Calculated properties

At the SevenNet-0 (machine-learned potential) level, InTe (space group Fm-3m) (+0.5% biaxial strain in the (001) plane) shows an energy relative to the unstrained structure of 0.317 meV atom⁻¹ and a mean in-plane stress σ_∥ (positive = tensile) of 0.320 GPa. According to PET-OMAD-S (machine-learned potential), Al2PAs (space group R3m) (+1.5% uniaxial strain along [0001]) has an energy relative to the unstrained structure of 1.933 meV atom⁻¹ and a σ (uniaxial, tension positive) of 1.892 GPa. At the PBE level, tetragonal NaAlH4 (space group I41/a) (-1.5% biaxial strain in the (001) plane) shows an energy relative to the unstrained structure of 0.929 meV atom⁻¹ and a mean in-plane stress σ_∥ (positive = tensile) of -0.731 GPa. According to PET-OMat-S (machine-learned potential), orthorhombic Sc2GaN3 (space group Immm) (+3.6% uniaxial strain along [100], other dimensions held) has an energy relative to the unstrained structure of 17.29 meV atom⁻¹ and a σ (uniaxial, tension positive) of 13.46 GPa. According to PBEsol, monoclinic La5YO9 (space group Cm) (-1.2% biaxial strain in the (010) plane) has an energy relative to the unstrained structure of 2.419 meV atom⁻¹ and a mean in-plane stress σ_∥ (positive = tensile) of -1.942 GPa. At the SevenNet-0 (machine-learned potential) level, Cu3TeS3Cl (space group R3m) (+1.6% biaxial strain in the (0001) plane, other dimensions held) shows an energy relative to the unstrained structure of 1.575 meV atom⁻¹ and a mean in-plane stress σ_∥ (positive = tensile) of 0.891 GPa. At the SevenNet-l3i5 (machine-learned potential) level, trigonal SnGe3Si8 (space group P3m1) (+2% uniaxial strain along [0001], other dimensions held) shows an energy relative to the unstrained structure of 3.636 meV atom⁻¹ and a σ (uniaxial, tension positive) of 2.558 GPa. According to PET-OMat-S (machine-learned potential), hexagonal ScN (space group P63/mmc) (+0.75% biaxial strain in the (0001) plane) has an energy relative to the unstrained structure of 1.495 meV atom⁻¹ and a mean in-plane stress σ_∥ (positive = tensile) of 2.320 GPa.